{"formula": "tetragonal cesium superoxide", "case": "under biaxial strain of +1.2% in the (001) plane", "xc": "r²SCAN", "remark": "doubtful: the average over energy may be far from the value at the Fermi level itself, and can even change the other way", "density of states within about 0.2 eV of the Fermi energy [states/eV per atom]": 2.324}
{"formula": "AuHgF5", "sg": "C2/m", "xc": "SCAN+rVV10", "remark": "doubtful: it includes the strain energy of another functional's geometry", "formation energy from the elements [eV atom⁻¹]": -1.21}
{"formula": "Zr6GeSb", "sg": "Pm-3", "xc": "r²SCAN", "formation energy from the elements [eV atom⁻¹]": -0.43}
{"formula": "ludlockite PbFe4As10O22", "case": "under biaxial strain of +0.5% in the (001) plane", "xc": "rVV10", "remark": "not the ground state; without LO-TO splitting", "highest Γ-point phonon frequency [cm⁻¹]": 725}
{"formula": "C5H4N2O3Se2", "sg": "P-1", "case": "at 3 GPa", "xc": "PET-OMAD-S+D3(BJ) (machine-learned potential)", "mean atomic volume [Å^3/atom]": 9.8}
{"formula": "TlSnBi", "sg": "R3m", "xc": "RPA@r2SCAN", "remark": "doubtful: it includes the strain energy of another functional's geometry", "formation energy from the elements [eV atom⁻¹]": 0.06}
{"formula": "Cr2MoSe4Te2", "sg": "P3m1", "case": "at 1.5 GPa", "xc": "rVV10", "remark": "not the ground state; doubtful", "mean atomic volume [Å^3/atom]": 21.7}
{"formula": "C2Cl4N3P", "sg": "Cmcm", "case": "at 4 GPa", "xc": "rVV10", "mean atomic volume [Å^3/atom]": 16.4}
{"formula": "CsCdInP2", "sg": "C2/m", "xc": "PBEsol", "mean atomic volume [Å^3/atom]": 29.9}
{"formula": "UFe2Si2", "sg": "I4/mmm", "xc": "optB88-vdW", "remark": "doubtful: the cell isn't fully relaxed", "density of states within about 0.2 eV of the Fermi energy [states/eV per atom]": 0.937, "spin polarisation near the Fermi level [%]": 24.35, "largest atomic spin magnetic moment [μB]": 1.234}
{"formula": "Fe2ZnAl", "sg": "I4/mmm", "case": "non-spin-polarized", "xc": "HSE06", "theoretical energy gap [eV]": 0.00}
{"formula": "Y4Co2Sn5", "sg": "C2/m", "xc": "SevenNet-0 (machine-learned potential)", "mean atomic volume [Å^3/atom]": 23.7}
{"formula": "MnPd5As", "sg": "P4/mmm", "case": "-3% (001) biaxial strain, out-of-plane dimension fixed", "xc": "r²SCAN", "remark": "not the ground state", "density of states within about 0.4 eV of the Fermi energy [states/eV per atom]": 0.339, "largest atomic spin magnetic moment [μB]": 4.157}
{"formula": "Y2FeC", "sg": "Immm", "case": "spins ferromagnetic", "xc": "PBEsol", "density of states within about 0.4 eV of the Fermi energy [states/eV per atom]": 0.842, "spin polarisation near the Fermi level [%]": -1.98, "largest atomic spin magnetic moment [μB]": 0.879}
{"formula": "La2PdCdSb2O2", "sg": "P-4m2", "xc": "r²SCAN", "mean atomic volume [Å^3/atom]": 22.1}
{"formula": "TaV2C2", "sg": "R-3m", "case": "under biaxial strain of +0.8% in the (11-20) plane", "xc": "PBEsol", "density of states within about 0.2 eV of the Fermi energy [states/eV per atom]": 0.545, "total energy per atom referenced to zero strain [meV atom⁻¹]": 2.036, "mean biaxial stress (tension positive) [GPa]": 4.245}